Calculated properties

crystal	case	theory	remark	longest Ir-C bond length within the adsorbate [Å]	longest C-C bond length within the adsorbate [Å]
Ir(CH2CHCHCH2)Cp adsorbed on Ir(111) precovered with 1.9 (Cp) per nm²	lateral cell area: 1.61 nm²	rev-vdW-DF2	the layer has a lower arrangement that the search missed	2.29	1.44